Computed values

HSE06 ΔSCF run on SiO2 on 4H-SiC(1-100), C atom (bonded to 1 C at 1.46 Å and 3 Si at 1.89 to 1.91 Å; bonded to the added C; 0.3 Å into the 4H-SiC from the interface) at interstitial C (charge -1; spin moment 1 μB; 1.1 Å into the amorphous SiO2 from the interface) in a stack (remark: atoms' shifts narrowly missed their lab check; one small model of the interface; the mean of any spin-split line; includes a wider rearrangement of the stack; atoms move off their sites) finished: C 1s XPS peak shift toward higher binding energy relative to the mean line inside defect-free 4H-SiC = 0.40 eV
HSE06 ΔSCF on r²SCAN+rVV10 geometries run on amorphous Al2O3 with 7.2 OH per nm², C atom (bonded to 3 H and C; 5.3 Å above the adsorbate-free surface's top heavy atom; one of 3 alike) of intact adsorbed Zr(NEtMe)4, coverage 0.45 per nm² (remark: not checked against measurements; one small patch, and a learned potential made the glass; the surface is metastable, as it has a lower form; at best metastable, as a reacted form is lower; a bond of the surface opens) finished: ΔEB(C 1s) versus C bonded to 3 H and C in Zr(NMeEt)4 vapour = 0.11 eV
PBEsol ΔSCF on r²SCAN+rVV10 geometries run on α-cristobalite SiO2(101) surface with 4.9 single silanol groups per nm², C atom (in C10H28GeO2SbSi2; bonded to 2 H, O and C; one of 2 alike) of the adsorbed product of the step O-Ge(OEt)3* + Sb(SiMe3)3 → O-Ge(OEt)2(Sb(SiMe3)2)* + SiMe3(OEt) (earlier: Ge(OEt)4 binds at O-H and loses OEt as EtOH), coverage 0.61 per nm² (remark: not checked against measurements; the product may have lower forms; less sure, as electrons probably drifted into a level that the hole pulls down) finished: core-level C 1s binding-energy shift (relative to C bonded to 2 H, O and C in gaseous Ge(OEt)4) = 0.03 eV
HSE06 ΔSCF on r²SCAN+rVV10 geometries run on amorphous HfO2 with 6.7 F per nm², C atom (bonded to H and 2 C; one of 5 alike) of intact adsorbed aniline, coverage 0.84 per nm² (remark: not checked against measurements; one small patch, and a learned potential made the glass; the surface is metastable, as it has a lower form) finished: carbon 1s core-level binding-energy shift relative to C bonded to H and 2 C in gaseous aniline, a mean over 5 such atoms = 0.85 eV
PBEsol ΔSCF on r²SCAN+rVV10 geometries run on Si0.5Ge0.5(100), with OH on each dimer's Si and H on its Ge, on alternate sides of the row, C atom (in C4F6; bonded to F and 2 C, and to Ge of the surface) of reacted hexafluorobutadiene (inserted into a surface Ge-Si bond), coverage 0.82 per nm² (remark: not checked against measurements; one random arrangement of the alloy; other products may be lower) finished: core-level C 1s binding-energy shift relative to C bonded to 2 C and F in gaseous C4F6 = -2.49 eV
PBEsol ΔSCF on r²SCAN+rVV10 geometries run on bare Ru(0001), C atom (bonded to 3 H and C; one of 3 alike) of intact adsorbed tBuOH, coverage 0.99 per nm² (remark: not checked against measurements) finished: core-level C 1s binding-energy shift (relative to C bonded to 3 H and C in gaseous tBuOH, after adding the adsorbate-free surface's work function) = -0.86 eV
HSE06 ΔSCF on r²SCAN+rVV10 geometries run on β-Si3N4(0001) with 6.0 F and 6.0 NH per nm², C atom (in C11H13Hf; bonded to H, 2 C and Hf; one of 10 alike) of reacted HfCp2Me2 (split into C11H13FHf (with F from the slab, with no bond to the surface) and CH3 (on Si)), coverage 0.67 per nm² (remark: not checked against measurements; other products may be lower) finished: core-level C 1s binding-energy shift (relative to C bonded to H, 2 C and Hf in gaseous HfCp2Me2) = -0.14 eV
r²SCAN ΔSCF on r²SCAN+rVV10 geometries run on uncovered (110) face of molybdenum, C atom (bonded to 3 H and C; one of 6 alike) of intact adsorbed 2,2,6,6-tetramethyl-3,5-heptanedione (enol), coverage 0.65 per nm² (remark: not checked against measurements) finished: core-level C 1s binding-energy shift (relative to C bonded to 3 H and C in gaseous Hthd, a mean over 6 such atoms, after adding the adsorbate-free surface's work function) = -0.84 eV, initial-state part of the C 1s shift (relative to C bonded to 3 H and C in gaseous Hthd, a mean over 6 such atoms, after adding the adsorbate-free surface's work function) = 1.16 eV, final-state (screening) part of the C 1s shift (relative to C bonded to 3 H and C in gaseous Hthd, a mean over 6 such atoms, after adding the adsorbate-free surface's work function) = -2.00 eV
HSE06 ΔSCF on r²SCAN+rVV10 geometries run on hydroxylated monoclinic ZrO2(-111), with 4.5 bridging OH per nm², C atom (bonded to 2 H, N and C; one of 4 alike) of intact adsorbed Hf(NEtMe)4, coverage 0.75 per nm² (remark: not checked against measurements; at best metastable, as a reacted form is lower; a bond of the surface opens) finished: C 1s core-level shift with respect to C bound to 2 H, N and C in gaseous TEMAH = -1.17 eV